First-principles data

Task: estimate the DFT (r2SCAN) result for a neutral Zr monovacancy (VZr) (site 1 of 2) in Hf₃Zr₂CN₄ in No. 160 (30-atom cell).
Answer: density of states within about 0.4 eV of the Fermi energy 0.233 states/eV per atom

Q: What does r2SCAN+SOC give for a substitutional Pd impurity at the Pt site (PdPt) in Sc₃Pt₂Au in No. 123 (1 in 8)?
A: The density of states within about 0.4 eV of the Fermi energy is 0.573 states/eV per atom.

Task: estimate the DFT (r2SCAN) result for a neutral Au-on-Pd antisite (AuPd) (site 1 of 6) in Pd₁₅AuIn₄ in No. 123 (40-atom cell).
Answer: density of states within about 0.4 eV of the Fermi energy 0.711 states/eV per atom

Task: estimate the GAM result for Ge₅Si₂C in No. 8.
Answer: density of states within about 0.4 eV of the Fermi energy 0.055 states/eV per atom

Task: estimate the DFT-PBEsol result for Fe₅Ni₃B₄ in No. 38.
Answer: density of states within about 0.4 eV of the Fermi energy 0.776 states/eV per atom, spin polarization ratio near the Fermi energy -14.57 % and largest local magnetic moment (spin contribution) 1.839 μB

Q: What does hybrid DFT (HSE06) give for a substitutional F impurity at the O site (FO) (5-fold site) in güggenite (MgCu₂O₃) (16.7% F)?
A: The density of states within about 0.4 eV of the Fermi energy is 0.257 states/eV per atom.

Task: estimate the DFT (r2SCAN) result for a substitutional Ag impurity at the Zn site (AgZn) (next to 4 Nb and 8 Zn) in ZrNbZn₆ in No. 123 (1 in 24).
Answer: density of states within about 0.4 eV of the Fermi energy 0.531 states/eV per atom

Q: What does hybrid DFT (HSE06) give for a substitutional N impurity at the B site (NB) (site 3 of 3) in gadolinium tetraboride in No. 127 (1 in 32)?
A: The density of states within about 0.4 eV of the Fermi energy is 0.116 states/eV per atom, the spin polarization ratio near the Fermi energy is -1.23 %, the net spin magnetization integrated over the cell is 56.28 μB and the largest local magnetic moment (spin contribution) is 7.022 μB.

Q: What does DFT-PBEsol give for a neutral W monovacancy (VW) (site 1 of 2) in W₄Mo₃ in No. 12 (28-atom cell)?
A: The density of states within about 0.4 eV of the Fermi energy is 0.579 states/eV per atom.

Q: What does DFT (r2SCAN) give for a substitutional Li impurity at the Pd site (LiPd) in La₂PdAgSb₄ in No. 115 (1 in 4)?
A: The density of states within about 0.4 eV of the Fermi energy is 0.446 states/eV per atom.

Task: estimate the rev-vdW-DF2 result for a neutral Rh monovacancy (VRh) (8-fold site) in RuRh₂NiAl₄ in No. 99 (32-atom cell).
Answer: density of states within about 0.4 eV of the Fermi energy 0.364 states/eV per atom

Q: What does SG4 give for a substitutional Sn impurity at the Ti site (SnTi) (site 1 of 3) in Hf₄Ti₃CN₆ in No. 160 (8.33% Sn)?
A: The density of states within about 0.4 eV of the Fermi energy is 0.337 states/eV per atom.

Q: What does hybrid DFT (HSE06) give for a neutral Ti vacancy in TiNbSi4 in C2/m (36-atom cell)?
A: The density of states within about 0.4 eV of the Fermi energy is 0.245 states/eV per atom.

Q: What does optPBE-vdW give for a substitutional Nb impurity at the Ti site (NbTi) in TiPd₂Zn in No. 139 (1 in 8) (remark: doubtful: the average over energy may be far from the value at the Fermi level itself, and can even change the other way)?
A: The density of states within about 0.4 eV of the Fermi energy is 0.783 states/eV per atom.

Q: What does LAK give for a neutral H interstitial in V2Pd in Fd-3m (24-atom cell)?
A: The density of states within about 0.4 eV of the Fermi energy is 0.843 states/eV per atom.

Q: What does DFT (r2SCAN) give for a neutral Ta monovacancy (VTa) in Ta₂NbMo₃ in No. 123 (24-atom cell)?
A: The density of states within about 0.4 eV of the Fermi energy is 0.812 states/eV per atom.

Task: estimate the r2SCAN+SOC result for a substitutional Si impurity at the Al site (SiAl) in Rh₃CuAl₂ in No. 123 (1 in 8).
Answer: density of states within about 0.4 eV of the Fermi energy 0.474 states/eV per atom

Task: estimate the DFT-PBEsol result for V15PbAl8C8 in P3m1.
Answer: density of states within about 0.4 eV of the Fermi energy 0.556 states/eV per atom

Q: What does DFT (LDA) give for a substitutional Ga impurity at the In site (GaIn) in D022 Pd₃In (1 in 8) (remark: doubtful: the average over energy may be far from the value at the Fermi level itself, and can even change the other way)?
A: The density of states within about 0.4 eV of the Fermi energy is 0.547 states/eV per atom.

Q: What does HISS give for a neutral Y monovacancy (VY) in LaYSbTe in No. 160 (28-atom cell)?
A: The density of states within about 0.4 eV of the Fermi energy is 0.283 states/eV per atom.

Task: estimate the SOGGA11 result for a neutral Cu-on-Al antisite (site 1 of 4) in Co3Cu3Al8 in P-1 (28-atom cell).
Answer: density of states within about 0.4 eV of the Fermi energy 0.446 states/eV per atom

Q: What does DFT (r2SCAN) give for a substitutional Mo impurity at the Ti site (MoTi) in C49 titanium disilicide (10% Mo)?
A: The density of states within about 0.4 eV of the Fermi energy is 0.324 states/eV per atom.

Q: What does hybrid DFT (HSE06) give for substitutional Sc (ScIr) in iridium in No. 139 (1 in 36)?
A: The density of states within about 0.4 eV of the Fermi energy is 0.688 states/eV per atom.

Q: What does vdW-DF2 give for a substitutional Ca impurity at the Sr site (CaSr) (site 1 of 2) in LiSr₃Ru₂O₉ in No. 147 (1 in 9)?
A: The density of states within about 0.4 eV of the Fermi energy is 0.607 states/eV per atom.